Simulation summary

Q: What does r²SCAN give for orthorhombic GaNO2Zn2 [Cmc21]?
A: The me* is 0.18 m₀.

Task: estimate the r²SCAN result for tetragonal ordered Ba0.5Sr0.5TiSn2O6 [I4mm] (remark: doubtful).
Answer: me* 0.80 m₀

Task: estimate the DFT-LDA result for tetragonal B2CS [I-42d].
Answer: me* 0.36 m₀

Task: estimate the WC result for monoclinic Br4Cl2KMgSb [C2] (remark: doubtful).
Answer: me* 1.06 m₀

Q: What does HSE give for Rb2CaCl2I2 [I4/mmm]?
A: The me* is 0.35 m₀.

Task: estimate the r²SCAN result for a 2D sheet of monoclinic ordered SnPtS0.5Se3.5 [Cm] (2-layer stack).
Answer: me* 0.62 m₀

Q: What does DFT-LDA give for rhombohedral ordered SrZn0.25Hg0.75O2 [R-3m]?
A: The me* is 0.52 m₀.

Q: What does PBEsol+D3(BJ) give for monoclinic Ga6SSe3Te2 [Cm]?
A: The me* is 0.21 m₀.

Task: estimate the PBEsol+D3 result for a 2D sheet of orthorhombic Cl2O4Sr [Ccce] (2-layer stack).
Answer: me* 0.70 m₀

Task: estimate the HISS result for a sheet of Mo2SSe2Te [Cm] (1 layer).
Answer: me* 0.56 m₀

Task: estimate the GGA-PBEsol result for monoclinic ordered Ba2Si0.5Ge0.5O4 [Pm].
Answer: me* 0.46 m₀

Q: What does r2SCAN+D3(BJ)-ATM give for tetragonal B3N2P [I-4m2]?
A: The me* is 0.43 m₀.

Q: What does SCAN+rVV10 give for trigonal MgPbS3Sn [P3m1] (remark: doubtful: the gap is so narrow that the bands may be inverted)?
A: The me* is 0.30 m₀.

Task: estimate the HISS result for monoclinic F8Sn2Zr [C2/m] (remark: doubtful).
Answer: me* 1.11 m₀

Q: What does HLE16 give for Cs2AuMnBr6 [I4/mmm] (remark: doubtful: the gap is so narrow that the bands may be inverted)?
A: The me* is 0.35 m₀.

Task: estimate the GGA-PBEsol result for monoclinic BiIn3S6 [P21/m].
Answer: me* 0.39 m₀

Q: What does vdW-DF-cx give for triclinic HInO3S [P-1]?
A: The me* is 0.92 m₀.

Q: What does GGA-PBEsol give for monoclinic GaO4Ta [C2/m]?
A: The me* is 1.52 m₀.

Q: What does r2SCAN+D3(BJ) give for monoclinic ordered Sn0.75Ge0.25S0.25Se1.75 [Cm]?
A: The me* is 0.39 m₀.

Q: What does r2SCAN+D3(BJ) give for a 2D sheet of trigonal BSe [P-3m1] (1L) (remark: doubtful)?
A: The me* is 0.30 m₀.

Q: What does HISS give for a sheet of SbSeCl [C2/m] (1 layer)?
A: The me* is 0.27 m₀.

Task: estimate the DFT-LDA result for a 2D sheet of monoclinic ordered PtS1.5Se0.5 [C2/m] (2-layer stack).
Answer: me* 0.41 m₀

Task: estimate the GGA-PBEsol result for tetragonal Cl2Cs2F4Pt [I4/mmm].
Answer: me* 0.93 m₀

Task: estimate the DFT-LDA result for a 2D sheet of trigonal Hf3S5Te [P31m] (4-layer stack).
Answer: me* 0.41 m₀

Task: estimate the TM result for CaYO2Cl [C2/m].
Answer: me* 0.45 m₀

Task: estimate the r²SCAN result for Sn2Ge3Se2Te3 [R3m].
Answer: me* 0.25 m₀

Task: estimate the r2SCAN+D4 result for tetragonal Br4Cl2Rb2Te [I4/m] (remark: doubtful).
Answer: me* 0.45 m₀

Task: estimate the GGA-PBEsol result for monoclinic Ba5Bi2O2 [C2/m].
Answer: me* 0.67 m₀

Task: estimate the vdW-DF-C09 result for monoclinic ordered W0.5Mo0.5S0.5Te0.5Se [Cm].
Answer: me* 0.60 m₀

Q: What does r²SCAN give for KLi7O4 [P-43m]?
A: The me* is 0.61 m₀.

Task: estimate the HSE06+D3(BJ) result for a sheet of HfTeHI [R3m] (2 layers).
Answer: me* 1.10 m₀

Task: estimate the rev-vdW-DF2 result for monoclinic GeSbScTe4 [Cm] (remark: doubtful).
Answer: me* 0.24 m₀